Zn$_{2}$AgMg$_{8}$ (Immm, No. 71) by r2SCAN => single-crystal elastic constant C11 92.0 GPa, single-crystal elastic constant C12 40.1 GPa, single-crystal elastic constant C13 17.2 GPa, single-crystal elastic constant C22 58.6 GPa, single-crystal elastic constant C23 49.1 GPa, single-crystal elastic constant C33 75.9 GPa
Zr$_{3}$HfSe$_{8}$ (R$\bar{3}$m, No. 166) by r2SCAN+rVV10 => single-crystal elastic constant C11 116 GPa, single-crystal elastic constant C12 24.7 GPa, single-crystal elastic constant C13 9.3 GPa, single-crystal elastic constant C33 33.6 GPa, single-crystal elastic constant C44 4.1 GPa, single-crystal elastic constant C14 1.0 GPa
SrAsS3 (P1) by r2SCAN+rVV10 => single-crystal elastic constant C45 1.2 GPa, single-crystal elastic constant C46 -2.2 GPa, single-crystal elastic constant C56 -0.1 GPa
RuTaAs (Pnma, No. 62) by r2SCAN => single-crystal elastic constant C44 90.3 GPa, single-crystal elastic constant C55 112 GPa, single-crystal elastic constant C66 92.9 GPa
Y3BiSe2 (P-3m1) by r2SCAN+rVV10 => single-crystal elastic constant C11 124 GPa, single-crystal elastic constant C12 44.5 GPa, single-crystal elastic constant C13 59.2 GPa, single-crystal elastic constant C33 113 GPa, single-crystal elastic constant C44 62.7 GPa, single-crystal elastic constant C14 28.5 GPa
C$_{6}$H$_{8}$CdClO$_{3}$P (C2/c, No. 15) by r2SCAN+rVV10 => single-crystal elastic constant C46 -3.1 GPa
MoBiS (C2/m, No. 12) by r2SCAN+rVV10 => single-crystal elastic constant C11 110 GPa, single-crystal elastic constant C12 22.0 GPa, single-crystal elastic constant C13 31.2 GPa, single-crystal elastic constant C22 182 GPa, single-crystal elastic constant C23 41.6 GPa, single-crystal elastic constant C33 128 GPa
Nb$_{8}$TaTi$_{2}$ (C2/m, No. 12) by r2SCAN => single-crystal elastic constant C46 -7.6 GPa
CuAuF4 (P-1) by r2SCAN => single-crystal elastic constant C44 22.0 GPa, single-crystal elastic constant C55 17.4 GPa, single-crystal elastic constant C66 11.2 GPa, single-crystal elastic constant C14 1.2 GPa, single-crystal elastic constant C15 3.6 GPa, single-crystal elastic constant C16 -7.1 GPa
ZrGe$_{3}$ (Cmcm, No. 63) by r2SCAN => single-crystal elastic constant C11 182 GPa, single-crystal elastic constant C12 54.5 GPa, single-crystal elastic constant C13 80.1 GPa, single-crystal elastic constant C22 208 GPa, single-crystal elastic constant C23 57.8 GPa, single-crystal elastic constant C33 194 GPa
Bi$_{4}$Rh$_{2}$Ca$_{3}$ (C2/m, No. 12) by r2SCAN+rVV10 => single-crystal elastic constant C11 69.0 GPa, single-crystal elastic constant C12 52.3 GPa, single-crystal elastic constant C13 36.6 GPa, single-crystal elastic constant C22 98.7 GPa, single-crystal elastic constant C23 37.1 GPa, single-crystal elastic constant C33 68.9 GPa
WGaInO$_{6}$ (P$\bar{3}$1c, No. 163) by r2SCAN => single-crystal elastic constant C11 333 GPa, single-crystal elastic constant C12 157 GPa, single-crystal elastic constant C13 120 GPa, single-crystal elastic constant C33 223 GPa, single-crystal elastic constant C44 70.5 GPa, single-crystal elastic constant C15 6.7 GPa
Nb$_{4}$Ag$_{2}$O$_{11}$ (Cc, No. 9) by r2SCAN => single-crystal elastic constant C11 172 GPa, single-crystal elastic constant C12 141 GPa, single-crystal elastic constant C13 94.7 GPa, single-crystal elastic constant C22 308 GPa, single-crystal elastic constant C23 93.8 GPa, single-crystal elastic constant C33 240 GPa
Ca$_{2}$NF (I4$_{1}$/amd, No. 141) by r2SCAN => single-crystal elastic constant C11 179 GPa, single-crystal elastic constant C12 50.8 GPa, single-crystal elastic constant C13 42.7 GPa, single-crystal elastic constant C33 86.0 GPa, single-crystal elastic constant C44 55.9 GPa, single-crystal elastic constant C66 64.5 GPa
Ca3CoNb2O9 (P21/c) by r2SCAN+U => single-crystal elastic constant C11 278 GPa, single-crystal elastic constant C12 107 GPa, single-crystal elastic constant C13 91.3 GPa, single-crystal elastic constant C22 252 GPa, single-crystal elastic constant C23 107 GPa, single-crystal elastic constant C33 287 GPa
Ag$_{2}$SrSe$_{2}$ (R$\bar{3}$m, No. 166) by r2SCAN (remark: elastically unstable) => single-crystal elastic constant C11 103 GPa, single-crystal elastic constant C12 40.4 GPa, single-crystal elastic constant C13 30.1 GPa, single-crystal elastic constant C33 75.2 GPa, single-crystal elastic constant C44 -1.1 GPa, single-crystal elastic constant C14 -12.4 GPa